{"compound": "Zn3MgSe4", "space_group": "P-43m", "system": "Cr on the Zn site, an ordered alloy", "method": "DD-RSH-CAM", "distance from the Cr atom to its nearest neighbour, Se (charge +1) [Å]": 2.44, "displacement of the Cr atom from the lattice site (charge +1) [Å]": 0.11, "distance from the Cr atom to its nearest neighbour, Se (charge 0) [Å]": 2.55, "displacement of the Cr atom from the lattice site (charge 0) [Å]": 0.01, "distance from the Cr atom to its nearest neighbour, Se (charge -1) [Å]": 2.58, "displacement of the Cr atom from the lattice site (charge -1) [Å]": 0.02}